First-principles data

According to TPSS, CrB-type ScSi has a DOS within ~0.4 eV of E_F of 0.527 states/eV per atom.
At the HSE06 level, Au6Cu5 (No. 71) shows a DOS within ~0.4 eV of E_F of 0.214 states/eV per atom.
According to HSE06, AgCd2GaO4 (I-42m) has a DOS within ~0.4 eV of E_F of 0.011 states/eV per atom.
At the HSE06 level, a neutral O-site vacancy (VO) in BaW4O12 (No. 229) (34-atom supercell) shows a DOS within ~0.4 eV of E_F of 0.210 states/eV per atom.
At the LDA level, Ta at the Y position (TaY) in YPtSn (No. 157) (1 out of 9) shows a DOS within ~0.4 eV of E_F of 0.360 states/eV per atom.
At the PBEsol level, neutral Ge on the Pd site (GePd) in La2PdGe2 (No. 12) (30-atom supercell) shows a DOS within ~0.4 eV of E_F of 0.628 states/eV per atom.
At the MVS level, Au at the Cu position (AuCu) in Ba2IrCu (No. 160) (1 out of 7) shows a DOS within ~0.4 eV of E_F of 0.650 states/eV per atom.
At the r2SCAN+rVV10 level, neutral Ni on the Zn site (NiZn) in ordered Mg0.5Zn0.5Ni2 (No. 216) (24-atom supercell) shows a DOS within ~0.4 eV of E_F of 0.972 states/eV per atom.